Computed values

With r2SCAN+U+rVV10, we obtain for LiMnVO₄ (space group Pnma) a bulk modulus of 84 GPa.
With r2SCAN+U, we obtain for Mg₂FeOsO₆ (space group R3) a bulk modulus of 186 GPa.
With DFT (r2SCAN), we obtain for Mn₂RuO₆ (space group P4₂/mnm) a bulk modulus of 242 GPa.
Calculations on Th₄AuAs₃ (space group R3̄m) with r2SCAN+rVV10 yield a bulk modulus of 104 GPa.
Calculations on Cs2NiO3 (space group Cmce) with DFT (r2SCAN) yield a bulk modulus of 31 GPa.
Calculations on Fe2O(PO4) (space group C2/c) with r2SCAN+U yield a bulk modulus of 166 GPa.
Calculations on TiNi (space group P31m) with DFT (PBEsol) yield a bulk modulus of 167 GPa. Measurements on TiNi (B2, Pm-3m) find a bulk modulus of 140 GPa.
With DFT (r2SCAN), we obtain for MnP-type PtGe a bulk modulus of 160 GPa.
Calculations on VPd2Au (space group I4/mmm) with DFT (r2SCAN) yield a bulk modulus of 171 GPa.
With DFT (r2SCAN), we obtain for TaFeB (space group Pnma) a bulk modulus of 271 GPa.
With DFT (r2SCAN), we obtain for TiMn3C (space group P4/nmm) a bulk modulus of 111 GPa.
With DFT (r2SCAN), we obtain for Ba₄TiTa₃O₁₂ (space group P4/mmm) a bulk modulus of 174 GPa.
Calculations on α-Gd₂Mo₃O₁₂ with DFT (r2SCAN) yield a bulk modulus of 76 GPa.
With r2SCAN+D4, we obtain for Bi₂AsSe₃ (space group P3̄m1) a bulk modulus of 35 GPa.
With DFT (r2SCAN), we obtain for Na₂Be₂Ni₇ScAl₁₂O₃₆ (space group P1) a bulk modulus of 200 GPa.
With DFT (r2SCAN), we obtain for Ni₅Pt₂ (space group C2/m) a bulk modulus of 225 GPa.